[r²SCAN+rVV10] α-AlF3(01-12) at its fivefold site, reaction Al(OH)* + F* + H2O(g) → Al(OH)2* + HF(g) at a top Al atom (originally bonded to 5 F), 1.92 nm² cell (remark: not checked against measurements): reaction energy of the ligand uptake step = 0.23 eV